HfZrSnO6 [No. 156] (at 10 GPa) was studied in WC, where its calculated band gap Eg equals 2.78 eV.
ordered Sc0.25In0.25Al0.5N [No. 156] was studied in DFT-PBE, where its conduction-band effective mass equals 0.28 mₑ.